DFT results

InCo₄NiSe₈ (F4̄3m, no. 216); r2SCAN; bulk modulus K 97 GPa